Calculated properties

crystal; space group; case; method; remark; substitution energy E_sub [eV]
NiAs-type CuSn; P6_3/mmc; Ga-for-Sn substitution (Ga_Sn), on 1 of 16 sublattice sites; HSE06 hybrid DFT; -; 0.06
palladium diselenide; Pa-3; Pb-for-Pd substitution (Pb_Pd), on 1 of 8 sublattice sites; DFT (PBEsol); doubtful; 1.02
Co2Hf; Fd-3m; Fe-for-Co substitution (Fe_Co), on 1 of 16 sublattice sites; DFT (PBEsol); -; 0.13
C3Ce2Ni5; P4/mbm; Si-for-C substitution (Si_C) (7-fold site), on 1 of 12 sublattice sites; MACE-MPA-0 (machine-learned potential); -; 1.00
monoclinic indium niobate; -; Hg-for-In substitution (Hg_In), on 1 of 4 sublattice sites; MACE-MPA-0 (machine-learned potential); -; 3.98
Sc5Si3; P6_3/mcm; W-for-Sc substitution (W_Sc) (15-fold site), on 1 of 30 sublattice sites; DFT (PBEsol); -; 1.60
Cs2PoAt6; Fm-3m; Te substituting for Po, 1 in 4; HSE06 hybrid DFT; -; 0.56
BaLaO5Ti2; P4/mmm; K-for-Ba substitution (K_Ba), on 1 of 4 sublattice sites; r2SCAN meta-GGA; -; 1.05
L12 PdCu3; Pm-3m; Mg substituting for Pd, 1 in 8; BEEF-vdW; -; 0.01
palladium; Fm-3m; substitutional Re dopant (Re_Pd), on 1 of 27 sublattice sites; DFT (PBEsol); -; -0.22
K2RuBr6; Fm-3m; Cl substituting for Br, 1 in 24; r2SCAN meta-GGA; doubtful: the cells may be in different spin or electronic states, so their differences needn't come from the stated change; -0.57
L12 Fe3Ga; -; Hg-for-Ga substitution (Hg_Ga), on 1 of 8 sublattice sites; r2SCAN meta-GGA; -; 1.94